Y2ZnSe4 spinel, self-trapped hole (STH); r²SCAN+rVV10 (remark: no self-trapped carrier was found); trapping energy: 0.00 eV
zircon-type TbPO4, self-trapped hole (STH); r2SCAN; trapping energy: 0.53 eV; level above valence band: 1.67 eV; distortion energy: 1.14 eV; hopping barrier: 0.20 eV
C10H14Cl2N4O7P2 in C2/c, no. 15, self-trapped hole (STH); r²SCAN+rVV10; trapping energy: 0.47 eV; level above valence band: 1.09 eV; distortion energy: 0.62 eV; hopping barrier: 0.47 eV
CaZr2TeO8 in Cmmm, no. 65, self-trapped hole (STH); r2SCAN; trapping energy: 0.57 eV; level above valence band: 1.86 eV; distortion energy: 1.29 eV; hopping barrier: 0.30 eV
CaAcAgTe3 in P21/m, no. 11, self-trapped hole (STH); r²SCAN+rVV10 (remark: no self-trapped carrier was found); trapping energy: 0.00 eV
RbNa2TmF6 in R3, no. 146, self-trapped hole (STH); r2SCAN; trapping energy: 1.99 eV; level above valence band: 4.81 eV; distortion energy: 2.82 eV
K4B10O15(OH)4 in C2/c, no. 15, self-trapped hole (STH); r2SCAN; trapping energy: 1.44 eV; level above valence band: 3.65 eV; distortion energy: 2.21 eV
C16H15NO3S2 in P-1, no. 2, self-trapped hole (STH); r²SCAN+rVV10; trapping energy: 0.14 eV; level above valence band: 0.39 eV; distortion energy: 0.25 eV